DFT results

GaInCu2S4 [I-4] / HISS / volume per atom: 20 Å³/atom
PtRhIr2 [I-4m2] / GGA-PBEsol / second-order elastic constant C13: 241.6 GPa / second-order elastic constant C33: 541.2 GPa / second-order elastic constant C44: 224.7 GPa / intraband plasma frequency ωp (isotropic average): 7.470 eV / unscreened plasma energy in the basal plane: 8.076 eV / Drude plasma energy ħω_p along the c axis: 6.082 eV
GeS2 [Pa-3] / rev-vdW-DF2 / density of states within about 0.4 eV of the Fermi energy: 0.475 states/eV per atom / energy per atom referenced to the I-42d structure: 333.1 meV per atom
BeTe [F-43m], +1.5% shear strain between [110] and [001] / MACE-MPA-0+D3(BJ) (machine-learned potential) / strain energy: 0.840 meV per atom / shear stress σs: 0.802 GPa
Li3H3P2 [Pm] / r²SCAN / volumetric mass density: 1.225 g/cc / mean NN distance: 1.779 angstrom / lattice parameter a: 4.637 angstrom / b lattice parameter: 4.325 angstrom / cell length c: 5.800 angstrom / lattice angle β of the conventional cell: 90.74 °
SnMgO3 [P21/m], -1.5% (001) biaxial strain / rVV10 / lowest optical-branch frequency at the BZ center (negative for an imaginary mode): 79.98 1/cm
LuYH4 [P4/nmm], (2,2) superlattice / r²SCAN / intrinsic resistivity at 300 K: 15 uOhm cm
GaIn3N4 [Pmn21] / r²SCAN / volume per atom: 14 Å³/atom
HfTiZn [P4/nmm] / optB88-vdW (remark: doubtful: it includes the strain energy of another functional's geometry) / ΔHf: -0.2 eV per atom
CV2 [P-3m1], +2.4% uniaxial deformation along [11-20] / PET-MAD-S 1.6 (machine-learned potential) (remark: without LO-TO splitting) / highest-frequency Γ mode without LO–TO splitting: 716 1/cm
CdCo3Al2 [P4/mmm] / HISS / density of states within about 0.2 eV of the Fermi energy: 0.189 states/eV per atom
TiSTe [P3m1] / PBEsol+SOC / density of states within about 0.2 eV of the Fermi energy: 0.540 states/eV per atom